When hafnium at the vanadium position (Hf_V) in Ge₆TaV₂ (C222, no. 21) (1 in 8) is calculated with GGA-PBEsol, the N(E) within ~0.4 eV of E_F is 0.436 states/eV per atom.
When Be₂Cd₂SSe₄Zn (Cm, no. 8) is calculated with r2SCAN meta-GGA, the cell volume per atom is 22 Å^3/atom.
When the (001) surface plane of Y₂C (diyttrium carbide) (Fd3̄m, no. 227) (7.7 Å film) is calculated with MS0 (remark: doubtful: it includes the strain energy of another functional's geometry), the surface energy is 0.9 J m⁻².
When sodium at the zirconium position (Na_Zr) (15-fold site) in AlCZr₃ (Cmcm, no. 63) (1 in 18) is calculated with r2SCAN meta-GGA, the a-axis length is 3.407 Å, the unit-cell parameter b is 11.76 Å, the cell length c is 9.144 Å, the avg. dopant–NN distance (2 neighbors) is 2.507 Å and the change in average atomic volume is 0.546 %.
We ran GGA-PBEsol on a neutral titanium monovacancy (V_Ti) in CoCrTi₂ (P4/mmm, no. 123) (32-atom cell) and found that its N(E) within ~0.4 eV of E_F is 1.064 states/eV per atom, its spin polarization near the Fermi level is 1.09 %, its M_tot per cell is 2.976 μ_B and its largest atomic spin magnetic moment is 0.793 μ_B.
When GeTaW(101̄0) surface (P6̄2m, no. 189) (18.3 Å film) is calculated with r2SCAN+SOC, the work function Φ is 4.6 eV.
We ran HSE06 hybrid DFT on arsenic at the iridium position (As_Ir) in Al₃Ir (P6₃/mmc, no. 194) (25% As) and found that its N(E) within ~0.4 eV of E_F is 0.188 states/eV per atom.
We ran rev-vdW-DF2 on HfSe₂ (hafnium diselenide) (R3̄m, no. 166) and found that its compression modulus is 33 GPa.
When the (100) surface plane of CrP₂ (chromium diphosphide) (C2/m, no. 12) (7.1 Å film) is calculated with HSE03, the N(E) within ~0.2 eV of E_F is 0.253 states/eV per atom.
When Al₃In₂P₃Sb₂(112̄0) surface (R3m, no. 160) (6.2 Å film) is calculated with DFT-LDA (remark: doubtful: it includes the strain energy of another functional's geometry), the surface energy is 0.7 J m⁻².
When NaO₅PTe (P1̄, no. 2) is calculated with GGA-PBEsol, the electron effective mass m* is 1.33 m₀.
We ran r2SCAN+rVV10 on CoCu₄Ni₃ (R3m, no. 160) (remark: doubtful: it includes the strain energy of another functional's geometry) and found that its formation enthalpy is 0.1 eV per atom.
When Al₃Mo₅(001) surface (I4/mcm, no. 140) (11.1 Å film) is calculated with HSE06 hybrid DFT (remark: doubtful: it includes the strain energy of another functional's geometry), the surface energy is 2.5 J m⁻².
We ran r2SCAN+SOC on AsPtSr(112̄0) surface (P6̄m2, no. 187) (4.3 Å film) (remark: doubtful) and found that its N(E) within ~0.2 eV of E_F is 0.682 states/eV per atom.
When the (010) surface of CsMgTlTe2 (C2/m) (9.4 Å film) is calculated with HSEsol, the calculated E_g is 2.5 eV.
When Al₂BaSi₂(101) surface (I4/mmm, no. 139) (12.0 Å film) is calculated with HSE06 hybrid DFT (remark: doubtful: it includes the strain energy of another functional's geometry), the surface energy is 0.8 J m⁻².
When B₂Fe₃(101) surface (P4/mbm, no. 127) (3.8 Å film) is calculated with GGA-PBEsol, the N(E) within ~0.2 eV of E_F is 0.915 states/eV per atom, the spin polarization near the Fermi level is -34.48 % and the largest atomic spin magnetic moment is 2.308 μ_B.
We ran r2SCAN meta-GGA on a neutral rhodium-on-indium antisite (Rh_In) in In₃IrRhTi₃ (P6̄, no. 174) (24-atom cell) and found that its average outward breathing displacement of the defect's nearest neighbours is -0.080 Å and its largest atomic shift in the host crystal is 0.160 Å.
When a (10-10) film of Y6GaAs2 (about 14 Å thick (on the ordered crystal's own axes), with Lu for the outermost Y) is calculated with r2SCAN meta-GGA, the N(E) within ~0.2 eV of E_F is 1.058 states/eV per atom.
When Br₁₄Cu₃Li₁₂Se (Cm, no. 8) is calculated with HSE06 hybrid DFT, the calculated largest eigenvalue gap in the neighborhood of the Fermi level is 3.250 eV and the calculated occupied-unoccupied gap is 0.000 eV.
When Ga substituting for In in Th2Pd2In (P4/mbm) (1 in 6) is calculated with PET-OMat-S (machine-learned potential), the ΔE_sub is 0.1 eV.
We ran r2SCAN meta-GGA on tin at the niobium position (Sn_Nb) (site 1 of 2) in N₇Nb₂Ta₃V₂ (P3m1, no. 156) (12.5% Sn) and found that its a-axis length is 2.899 Å, its cell length c is 19.77 Å, its avg. dopant–NN distance (6 neighbors) is 2.342 Å and its change in average atomic volume is 0.675 %.
When a neutral magnesium monovacancy (V_Mg) (site 1 of 2) in CdMg₄O₆Zn (C2/m, no. 12) (24-atom cell, from the pure elements) is calculated with PET-OMat-S+D3(BJ) (machine-learned potential), the energy of formation is 8.1 eV.
When Co₃NiPd₄ (P6̄m2, no. 187) is calculated with r2SCAN meta-GGA, the formation enthalpy is 0.1 eV per atom.